Calculated properties

We ran LDA on trigonal Al3P2As (space group P3m1) ([0001] axis strained uniaxially by +1.5%) and found that its calculated band gap is 1.21 eV.